Computed values

We ran r2SCAN on Ga₅Al₃GeO₁₄ (space group C2/m) and found that its theoretical density is 5.13 g/cm3, its formation energy ΔE_cp relative to the most competing phases is 7 meV atom⁻¹ and its cohesive energy (E_coh) is 5.43 eV per atom.
When PdTiCl₆ (space group I2₁2₁2₁) is calculated with r2SCAN, the theoretical density is 2.20 g/cm3, the formation energy ΔE_cp relative to the most competing phases is 26 meV atom⁻¹ and the cohesive energy (E_coh) is 3.45 eV per atom.
We ran r2SCAN+rVV10 on BiS₂ (space group C2/m) and found that its theoretical density is 6.29 g/cm3, its formation energy ΔE_cp relative to the most competing phases is 10 meV atom⁻¹ and its cohesive energy (E_coh) is 3.24 eV per atom.
When Fe₅Pd₇ (space group C2/m) is calculated with r2SCAN, the theoretical density is 10.13 g/cm3, the formation energy ΔE_cp relative to the most competing phases is 35 meV atom⁻¹, the cohesive energy (E_coh) is 4.44 eV per atom and the density of states at the Fermi energy is 0.63 per eV per atom.
We ran PBEsol on Nb₄SiS₄ (space group I4/mcm) and found that its theoretical density is 3.63 g/cm3, its formation energy ΔE_cp relative to the most competing phases is 134 meV atom⁻¹ and its density of states at the Fermi energy is 0.07 per eV per atom.
When Hf₃Tl₂C₂ (space group R3̄m) is calculated with r2SCAN, the theoretical density is 13.05 g/cm3, the formation energy ΔE_cp relative to the most competing phases is 105 meV atom⁻¹, the cohesive energy (E_coh) is 6.14 eV per atom and the density of states at the Fermi energy is 0.48 per eV per atom.
When Cs₃RbHfO₄ (space group Ima2) is calculated with r2SCAN+rVV10, the theoretical density is 4.86 g/cm3 and the cohesive energy (E_coh) is 4.54 eV per atom.
When tetragonal WO₃ (space group P4/ncc) is calculated with r2SCAN, the theoretical density is 7.11 g/cm3, the formation energy ΔE_cp relative to the most competing phases is 5 meV atom⁻¹ and the cohesive energy (E_coh) is 6.43 eV per atom. In experiments on WO3 (P21/c), the density is 7.16 g/cm³ (crystalline, approximate) and the cohesive energy is 2439.8 kJ/mol (atomisation enthalpy at 298 K).